{"compound": "TiGeO4", "space_group": "C2/m, monoclinic", "system": "C2/m order with 75% unlike pairs", "method": "rigid-ion Morse (force field)", "volume [Å³/atom]": 10.8}
{"compound": "Fe3Sr2O5", "space_group": "Cmmm, orthorhombic", "system": "spins alternating (100) planes", "method": "r²SCAN", "volume [Å³/atom]": 13.8}